First-principles data

Formula, Space group, Functional, Calculated energy gap [eV]
Zn₅S₄Se, "R3m, no. 160", revPBE0, 3.4
Al₃Ag₂, "I4/mmm, no. 139", HISS, 0.0